First-principles data

The band of the symmetric N-H stretch of weakly hydrogen-bonded NH2 bonded to Hf and Si (one mode per cell) at the reacting site before the step N-H* + N-HfCl3* → (N)2HfCl2* + HCl (earlier: HfCl4 binds at N-H and loses Cl as HCl) on β-Si3N4(0001) with 6.0 NH2 and 6.0 NH per nm² (1.5 nm² cell) was studied in r2SCAN+rVV10 (remark: such values missed their lab check in r2SCAN+rVV10; rough for a hydrogen-bonded group), where its anharmonic wavenumber (Morse estimate) equals 3295 cm-1.

Within r2SCAN+rVV10, the band of the O-H stretch of hydrogen-bonded OH bonded to two Hf (the higher in wavenumber of 2 such; one mode per cell) at the reacting site after the step O-H* + MoOCl4 → O-MoOCl3* + HCl on hydroxylated m-HfO2(-111) surface (OH coverage: 2.3 nm⁻² terminal, 2.3 nm⁻² bridging) (1.3 nm² per periodic cell) (remark: such values missed their lab check in r2SCAN+rVV10; other bonds also changed, which the equation doesn't show; the product may have lower forms; rough for a hydrogen-bonded group) is found to have an anharmonic wavenumber (Morse estimate) of 3211 cm-1.

The band of the symmetric N-H stretch of weakly hydrogen-bonded NH2 bonded to Ga (2 modes per cell) at the reacting site before the step N-H* + SiMe3(NMe2) → N-SiMe3* + HNMe2 on (10-10) surface of GaN with one NH2 group bonded to each outermost gallium and one hydrogen atom to each outermost nitrogen (1.0 nm² per periodic cell) was studied in r2SCAN+rVV10 (remark: rough for a hydrogen-bonded group), where its anharmonic wavenumber (Morse estimate) equals 3226 cm-1.

The band of the N-H stretch of weakly hydrogen-bonded NH2 bonded to Hf and Si (the lower in wavenumber of 2 such; one mode per cell) at the reacting site after the step N-H* + Hf(NEtMe)4 → N-Hf(NEtMe)3* + HNEtMe on α-cristobalite SiO2(101) slab bearing 4.9 NH2 per square nanometer of surface (1.6 nm² per periodic cell) was studied in r2SCAN+rVV10 (remark: such values missed their lab check in r2SCAN+rVV10; one of several forms of this termination; the product may have lower forms; rough for a hydrogen-bonded group), where its anharmonic wavenumber (Morse estimate) equals 3140 cm-1.

The band of the O-H stretch of weakly hydrogen-bonded OH bonded to two Ir (one mode per cell) at the reacting site after the step Ru(EtCp)2 → C14H17Ru* + H* (Ru(EtCp)2 dissociates at a C-H bond of an ethyl's CH3) on Ir(111) surface with a (2×2) overlayer of O in fcc hollows at 0.25 ML coverage (1.0 nm² per periodic cell) was studied in r2SCAN+rVV10 (remark: such values missed their lab check in r2SCAN+rVV10; the product may have lower forms; rough for a hydrogen-bonded group), where its anharmonic wavenumber (Morse estimate) equals 3421 cm-1.